Calculated properties

We ran HSE06 on a (010)-oriented surface of Ag₂HgGeSeTe₃ (space group Cm) (13.3 Å film) and found that its calculated minimum vertical band gap is 1.210 eV.